Computed values

La2Cu3Ga6 [P-62m] by hybrid DFT (HSE06) -> DOS near E<sub>F</sub> (about ±0.4 eV) 0.437 states/eV per atom
damiaoite (PtIn<sub>2</sub>), substitutional molybdenum on the platinum site (Mo<sub>Pt</sub>), 1 out of 8 by DFT (LDA) (remark: doubtful) -> DOS near E<sub>F</sub> (about ±0.4 eV) 0.438 states/eV per atom
WMo<sub>5</sub>N<sub>3</sub> [#156], neutral vacancy on the tungsten sublattice (V<sub>W</sub>), 36-atom host supercell by DFT (r2SCAN) -> DOS near E<sub>F</sub> (about ±0.4 eV) 0.551 states/eV per atom
Ni3Ti-type TiPt<sub>3</sub>, substitutional zinc on the platinum site (Zn<sub>Pt</sub>) (site 2 of 2), 1 out of 24 by r2SCAN+SOC -> DOS near E<sub>F</sub> (about ±0.4 eV) 0.535 states/eV per atom